DFT results

| Compound | Space group | System | Theory | Result |
|---|---|---|---|---|
| TiMoP | Pmn2<sub>1</sub>, No. 31 | (001)-plane biaxial strain: -1.2% | DFT (PBEsol) | lattice constant a 3.260 Å; lattice constant b 6.428 Å; lattice constant c 7.889 Å; density 7.021 g/cm³; mean distance to the nearest neighbour 2.424 Å; shortest distance from Ti to its first shell of neighbours 2.396 Å |
| Ba<sub>4</sub>BiAs | Cmcm, No. 63 | (100)-plane biaxial strain: +0.75% | DFT (PBE) | lattice constant a 7.346 Å; lattice constant b 18.76 Å; lattice constant c 7.481 Å; density 5.369 g/cm³; mean distance to the nearest neighbour 3.502 Å; shortest distance from Ba to its first shell of neighbours 3.430 Å |
| Al<sub>8</sub>Te<sub>2</sub>Se<sub>3</sub>S<sub>3</sub> | Cm, No. 8 | - | r²SCAN+D3(BJ) | hole mass (harmonic mean over directions) 0.694 m_e |
| NbMo<sub>3</sub>C<sub>2</sub>N<sub>2</sub> | P3m1, No. 156 | ε_[11-20] = -0.8%, uniaxial | DFT (PBEsol) | mean transverse strain 0.181 % |